First-principles data

When tungsten diarsenide (WAs2) (#187) is calculated with BEEF-vdW, the G_Hill is 51.97 GPa, the VRH-averaged elastic modulus E is 133.2 GPa, the C11 is 146.4 GPa, the C12 is 56.74 GPa, the C13 is 70.90 GPa and the C33 is 266.5 GPa.
We ran DFT-PBEsol on MgCN2 (R-3m) and found that its mean high-frequency relative permittivity is 3.420, its polarization-averaged long-wavelength refractive index is 1.849 and its refractive index difference ne − no is 0.553.
When PdZrF6 (R-3) is calculated with DFT (LDA) (remark: doubtful: it includes the strain energy of another functional's geometry), the formation enthalpy is -2.81 eV/atom.
When magnesium metavanadate (MgV2O6) (#12) (uniaxially strained by -3.6% along [100]) is calculated with DFT-PBEsol (remark: doubtful: a label or description may not fit the structure that was computed), the longest Mg–neighbour distance in the first coordination sphere is 2.193 angstrom and the mean lateral strain ε_lat is 0.086 %.
When Rb2Na2HfTe4 (#21) is calculated with DFT (LDA), the cell volume per atom is 38.0 Å³ per atom.
When TlInCd2F4Cl2 (#107) (at 4 gigapascals) is calculated with r2SCAN-L, the cell volume per atom is 19.7 Å³ per atom.
When NaGaS2 (#122) is calculated with DFT-r2SCAN, the static k value is 7.9.
We ran HISS on Cu2CdPbS2Se2 (#42) and found that its cell volume per atom is 23.4 Å³ per atom.
We ran DFT-HSE06 on NiSnSeS2 (#12) and found that its calculated smallest valence-to-conduction band gap at the same k-point is 2.073 eV.
When MgVO2 (#12) is calculated with DFT-HSE06, the cell volume per atom is 9.6 Å³ per atom.
We ran DFT-PBEsol on SrYGa (P4/nmm) and found that its bulk modulus B0 is 34 GPa.
When NaZnCl3 (Cmc21) is calculated with r2SCAN+D3(BJ), the frequency of the lowest Γ-point optical mode (negative values denote imaginary frequencies) is 29.47 cm-1, the mean high-frequency relative permittivity is 2.664 and the polarization-averaged long-wavelength refractive index is 1.632.
We ran PBEsol0 on ZnGeS2 (#160) and found that its calculated smallest valence-to-conduction band gap at the same k-point is 2.674 eV.
When ordered Ti2Mg0.75Cd0.25 (#12) is calculated with DFT-HSE06, the maximum zone-centre phonon frequency ω_max of the modelled cell is 334.1 cm-1 and the mixing enthalpy with respect to I4/mmm Ti2Mg and I4/mmm Ti2Cd is -10.88 meV per atom.
When In3Al2GaSb6 (P31m) (+0.75% biaxial strain in the (0001) plane) is calculated with DFT-HSE06, the calculated smallest valence-to-conduction band gap at the same k-point is 0.708 eV, the E_strain is 1.226 meV per atom and the average in-plane stress (σxx + σyy)/2 (tensile > 0) is 0.809 GPa.
When ordered W0.75Mo0.25O2 (#25) is calculated with rVV10, the orientationally averaged effective hole mass (harmonic average) is 0.470 m0, the G_Hill is 58.85 GPa, the VRH-averaged elastic modulus E is 149.6 GPa, the maximum zone-centre phonon frequency ω_max of the modelled cell is 693.9 cm-1 and the ν_VRH is 0.271.
When ordered Mg0.5Zn0.5RbF3 (#225) is calculated with vdW-DF3-opt1, the cell volume per atom is 13.5 Å³ per atom.
We ran MS-PBEl on Ti2BC (#38) (remark: doubtful: the cell and its end members may not have kept one structure) and found that its mixing enthalpy with respect to Cmcm TiB and Cmcm TiC is 154.3 meV per atom.
When Ca2YAuO6 (#225) is calculated with optPBE-vdW, the formation enthalpy is -2.16 eV/atom.
We ran DFT-r2SCAN on ZrZnPb2 (#123) (at 1.5 gigapascals) and found that its unit cell dimension a is 4.666 angstrom, its lattice constant c is 4.147 angstrom, its crystallographic density Dx is 10.50 g/cc, its mean nearest-neighbour distance is 3.121 angstrom and its average nearest-neighbor distance at the 12-coordinate Pb site is 3.181 angstrom.
We ran DFT-HSE06 on Sr3Al2As4 (C2/c) (at 0.5 GPa) and found that its calculated smallest valence-to-conduction band gap at the same k-point is 1.782 eV.
When ordered Mg0.5Cd0.5SiP2 (#82) (+2.4% (001) biaxial strain, out-of-plane dimension fixed) is calculated with DFT-PBEsol, the E_strain is 12.72 meV per atom and the average in-plane stress (σxx + σyy)/2 (tensile > 0) is 3.874 GPa.
We ran PET-MAD-S 1.6 (machine-learned potential) on BaAg2Br8 (I422) (+1% uniaxial strain along [110]) (remark: doubtful: it relaxed to a cell whose proportions differ from the given one's by over 8%) and found that its cell volume per atom is 34.1 Å³ per atom.
We ran DFT-PBEsol on TiAl3-type Pd3In (uniaxially strained by +2.25% along [110]) and found that its calculated band gap is 0.00 eV.